optB88-vdW//rev-vdW-DF2 gives the loss of one H atom from adsorbed CCH2CH2CCCHCHC to the Ru(0001) surface, leaving CCHCH2CCCHCHC* and H* (remark: the same calculation in rev-vdW-DF2 missed its lab check) an ETS − EIS, with the adsorbed reactant as initial state of 0.58 eV.
RPBE//rev-vdW-DF2 gives dissociation of adsorbed HF into F* and H* on Mo(110) at a F precoverage of 7.1 nm⁻² (in-plane cell area 1.12 nm²) (remark: the layer rearranges into a higher form than its reference, and a lower one may exist; an adsorbed state may be short-lived; the reactant is unbound in this method, so this means little) an ETS − EIS, with the adsorbed reactant as initial state of 0.57 eV.